Q: What does r²SCAN give for In<sub>5</sub>GaAs<sub>2</sub>Sb<sub>4</sub> (space group #6) (+0.5% uniaxial strain along [010]) (remark: doubtful)?
A: The density of states N(E) averaged over approximately E<sub>F</sub> ± 0.4 eV is 0.455 states/eV per atom.

Q: What does PBEsol give for vanadium monotelluride (VTe) (space group #63) (-2% biaxial strain in the (001) plane)?
A: The length of lattice vector a is 4.107 Å, the cell parameter along the b axis is 7.044 Å, the unit-cell parameter c is 5.693 Å, the density is 7.202 g/cm3, the mean nearest-neighbour distance is 2.754 Å and the out-of-plane strain ε<sub>⊥</sub> for the (001) orientation is 3.805 %.